Compound & Symmetry & Case & Method & Remark & Result & experiment \\
\hline
La8Al2Ge & C2/m & (100) surface, 8.8 Å film & r2SCAN meta-GGA & - & workfunction 2.68 eV & - \\
B20 NiSi & - & - & HSE12 & - & density of states within about 0.4 eV of the Fermi energy 0.223 states/eV per atom & - \\
CrRh7 & Fm-3m & neutral Cr vacancy, 32-atom cell, Rh-rich & r2SCAN meta-GGA & doubtful & ΔE$_f$ 1.27 eV & - \\
Bi$_2$MgBa & #129 & (100) surface plane, thickness t = 9.3 Å & r2SCAN meta-GGA & doubtful: it includes the strain energy of another functional's geometry & surface energy 0.54 J m-2 & - \\
ordered K$_{1.25}$Na$_{0.75}$O & #44 & - & HSE06 hybrid DFT & - & calculated band gap E$_g$ 2.07 eV & - \\
GaZn$_3$Pt$_4$Ca$_2$ & #115 & - & r2SCAN+SOC & - & density of states within about 0.4 eV of the Fermi energy 0.317 states/eV per atom & - \\
In2HfSiO7 & Cm & - & SevenNet-l3i5+D3(BJ) (machine-learned potential) & without LO-TO splitting & ω$_{max}$(Γ) 1009 cm-1 & - \\
CoAu5 & P4/mmm & (110) surface, 8.1 Å film & HSE12s & doubtful: it includes the strain energy of another functional's geometry & surface energy 1.09 J m-2 & - \\
Pd$_6$Ba$_2$SiAs & #166 & neutral Si antisite on the Pd site (Si$_{Pd}$), 30-site supercell & DFT (PBEsol) & - & average outward displacement of the defect's nearest neighbors -0.162 angstrom; greatest distance moved by any host atom 0.311 angstrom & - \\
Sn$_2$AsTe & #164 & Se at the Te position (Se$_{Te}$) (site 2 of 2), 1 of 9 replaced & r2SCAN+SOC & doubtful: it includes the strain energy of another functional's geometry & substitution energy -0.30 eV & - \\
PtSnS$_4$ & #164 & Se at the S position (Se$_{S}$) (site 1 of 4), 1 of 24 replaced & rev-vdW-DF2 & - & substitution energy 0.34 eV & - \\
MgCd2SSe2 & Cmc21 & (100) surface, 18.9 Å film & r2SCAN+D4 & - & ionization energy 6.43 eV & - \\
Na2LiCoH6 & P-3m1 & - & r2SCAN+rVV10 & - & calculated lowest direct band-gap energy E$_{dir}$ 2.337 eV & - \\
Zn3Hg2Se2Te3 & Imm2 & - & MACE-MPA-0 (machine-learned potential) & - & bulk modulus B$_0$ 42 GPa & - \\
Mg$_3$BN$_3$ & #123 & Cd at the B position (Cd$_{B}$), 1 of 4 replaced & HSE06 hybrid DFT & - & calculated widest gap in the density of states around E$_F$ 1.549 eV; calculated HOMO-LUMO gap 0.000 eV; net spin magnetization integrated over the cell 1 Bohr magnetons; largest local magnetic moment (spin contribution) 0.210 Bohr magnetons & - \\
Sc5CN4 & I4/m & (001) surface, 9.0 Å film & HSE06 hybrid DFT & doubtful: it includes the strain energy of another functional's geometry & surface energy 1.38 J m-2 & - \\
AgNCO & R-3 & neutral C-on-N antisite, 24-atom cell, from the pure elements & HSE06 hybrid DFT & - & ΔE$_f$ 0.38 eV & - \\
AlCo$_3$Zr$_2$ & #194 & (10$\bar{1}$0) surface plane, thickness t = 4.4 Å & EAM (force field) & - & surface energy 2.23 J m-2 & - \\
CaAsSe3 & P1 & - & HSE06 hybrid DFT & - & a-axis lattice constant 5.907 angstrom; lattice parameter b 5.998 angstrom; lattice constant c 8.342 angstrom & - \\
V6RhPt & Pm-3 & Ir substituting for Rh, 1 in 4 & r2SCAN meta-GGA & - & substitution energy -0.79 eV & - \\
ZnPtSc & #157 & - & r2SCAN meta-GGA & - & a-axis lattice constant 7.019 angstrom; lattice constant c 3.643 angstrom & - \\
BaO & #136 & - & evGW0@r2SCAN & - & calculated band gap E$_g$ 2.78 eV & BaO (cubic, Fm-3m): band gap 3.8 eV (300 K) \\
Cd5Zn3S6Te2 & R3m & neutral S vacancy (site 5 of 6), 48-atom cell, from the pure elements & optPBE-vdW & doubtful: it includes the strain energy of another functional's geometry & ΔE$_f$ 2.05 eV & - \\
Pd$_2$B & #58 & Ge at the Pd position (Ge$_{Pd}$), 1 of 16 replaced & r2SCAN+SOC & - & density of states within about 0.4 eV of the Fermi energy 0.246 states/eV per atom & - \\